Calculated properties

When CdEu2P2 [Cmc2_1, No. 36] is calculated with r2SCAN+rVV10, the calculated band gap of the insulating spin channel is 1.55 eV.
When Rb3BaAc2O6 [C2/m] is calculated with DFT (r2SCAN), the calculated band gap of the insulating spin channel is 3.91 eV.
We ran DFT (r2SCAN) on quadruple perovskite CaCu3O12Ru4 and found that its calculated band gap of the insulating spin channel is 0.61 eV.
When O6OsScY [P-31c, No. 163] is calculated with DFT (r2SCAN), the calculated band gap of the insulating spin channel is 2.23 eV.
We ran DFT (r2SCAN) on Li(O2)4 [R-3m] and found that its calculated band gap of the insulating spin channel is 2.15 eV.
When CoLa8Mn7O24 [Pm-3m, No. 221] is calculated with r2SCAN+U, the calculated band gap of the insulating spin channel is 2.93 eV.
We ran DFT (r2SCAN) on Rb2LiCaF6 [P4/mmm] and found that its calculated band gap of the insulating spin channel is 8.22 eV.
When Ca2MgO6Sb [P2_1/c, No. 14] is calculated with DFT (r2SCAN), the calculated band gap of the insulating spin channel is 4.91 eV.
We ran r2SCAN+U on CsCuO8Ru2 [R-3, No. 148] and found that its calculated band gap of the insulating spin channel is 1.84 eV.
We ran r2SCAN+rVV10 on MnPaRbS3 [Cmcm, No. 63] and found that its calculated band gap of the insulating spin channel is 2.14 eV.
We ran DFT (r2SCAN) on Ag4F10Hf [I4/m, No. 87] and found that its calculated band gap of the insulating spin channel is 3.45 eV.
When CsFeTiSe3 [P21/m] is calculated with r2SCAN+rVV10, the calculated band gap of the insulating spin channel is 0.43 eV.
We ran r2SCAN+U on Ca2NiO4 [I4/mmm, No. 139] and found that its calculated band gap of the insulating spin channel is 1.39 eV.
When CaNiO4Rh [C2/c, No. 15] is calculated with r2SCAN+U, the calculated band gap of the insulating spin channel is 2.24 eV.
We ran DFT (r2SCAN) on Cs6F12Ru [R-3, No. 148] and found that its calculated band gap of the insulating spin channel is 3.60 eV.
When AmO6TaYb2 [P2_1/c, No. 14] is calculated with DFT (r2SCAN), the calculated band gap of the insulating spin channel is 1.83 eV.